Task: estimate the r²SCAN ΔSCF on r²SCAN+rVV10 geometries result for a surface Hf atom (bonded to 6 O, and to Cl of the adsorbate; 1.6 Å below the adsorbate-free surface's top heavy atom; one of 2 alike) beside intact adsorbed NbCl5 on hydroxylated monoclinic HfO$_2$ ($\bar{1}$11) facet with 2.3 terminal OH and 2.3 μ-OH groups per nm² (adsorbed at an areal density of 0.76/nm²) (remark: its lab check passed, but had no case like this; a bond of the surface opens; less sure for a transition metal in a compound).
Answer: core-level Hf 4f7/2 binding-energy shift (relative to the substrate's own line) 0.19 eV, initial-state part of the Hf 4f7/2 shift (relative to the substrate's own line) 0.21 eV and final-state (screening) part of the Hf 4f7/2 shift (relative to the substrate's own line) -0.02 eV